## cubic Cu (Fm-3m), P interstitial migration
RPBE on rescaled r2SCAN geometries results
remark: not checked against measurements
migration energy for three-dimensional diffusion excluding zero-point energy: 0.54 eV
energy barrier to diffusion in 3D with zero-point vibrational energy from r2SCAN: 0.53 eV

## gaseous CF3C(O)CCOH
PBE0-D3(BJ) results
dipole moment μ: 4.83 D
E_HOMO: -8.46 eV
calculated HOMO-LUMO gap: 6.30 eV
ZPE: 127.2 kJ mol⁻¹
standard absolute entropy, 298 K: 383 J/(mol K)

## one fluorine atom introduced into the amorphous WSi2 structure, averaged over cells, tunneling neglected
RPBE + harmonic transition-state theory on rescaled r2SCAN geometries and vibrations results
remark: not checked against measurements; a cell of the glass isn't fully settled; a most stable site has a host atom moved to another place, and a lower one may have been missed; an unconverged hop may be higher; for H in metallic glasses such barriers are mostly above the measured ones; a learned potential made the glass; may be off by several orders of magnitude
common logarithm of the diffusion coefficient D (m² s⁻¹) at 25 °C: -42.9
common logarithm of the diffusion coefficient D (m² s⁻¹) at 100 °C: -35.7
common logarithm of the diffusion coefficient D (m² s⁻¹) at 400 °C: -22.8

## borophosphosilicate glass (BPSG) with 3 B and 2 P atoms per 14 Si atoms (Si28B6P4O75 cell), one HF molecule, min.-energy site, 1 cell, d(center–nearest atom) = 2.52 Å in pristine glass, min. contact d(H···O) = 1.61 Å
r2SCAN on r2SCAN+rVV10 geometries results
remark: not checked against measurements; the glass is a bond-switching model; for the intact gas, which may also react with the glass
gas insertion energy E_ins (w.r.t. the free gas, negative for binding): -0.59 eV

## low-density non-crystalline InGaZnO4 (mass density 5.53 g/cm³), In atom (bonded to 5 O; 3.73 Å from the defect) at interstitial H (charge -1; as H on metal; nearest metals Zn at 1.6 Å, In at 2.0 Å, Zn at 3.2 Å, Zn at 3.3 Å and In at 3.7 Å)
DFT (r2SCAN) results
remark: not checked against measurements; a learned potential made the glass; usually not the lowest form at this charge; without the cell's charged background, about 0.2 eV higher per unit of positive charge; with the core hole its sign may differ
initial-state chemical shift of the In 1s binding energy from its mean in the defect-free film: 0.01 eV
initial-state In 1s core-level shift (CLS) from the same atom's binding energy in the pristine structure: -0.20 eV

## perovskite SrTiO3 supercell of 8 formula units with 1 Sr replaced by La and another 1 by Na, most favorable arrangement found, cell and ions relaxed, space group C2, referred to pseudo-cubic axes a ≤ b ≤ c
r2SCAN+rVV10 results
remark: not checked against measurements
length of lattice vector a: 3.881 Å
unit-cell edge length b: 3.881 Å
unit cell parameter c: 3.900 Å
formula-unit volume: 58.74 Å3
average bond angle at anions shared by neighboring octahedra: 170.1 deg

## alpha-Al2O3, Ge-vacancy pair (Ge_Al–v_Al), charge 0, spin 1, about C1 symmetry, nucleus: Ge with 6 O at 1.84 to 1.95 Å, part of the defect, 3.81 Å from the atom with the most spin
DD-PBE0 on HSE06 geometries results
remark: the ground state is unsure
⁷³Ge quadrupolar coupling constant: -8.24 MHz
net spin within the atom's Voronoi cell: 0.000 electrons

## isolated Li⁰–Br⁰ atom pair, lowest-energy state found, zero impact parameter, as a function of c.m. collision energy
scalar-relativistic MP2 results
remark: not checked against measurements; less sure, as one determinant describes the pair poorly
minimum interatomic separation R_min in a collision at 3000 eV: 0.1678 Å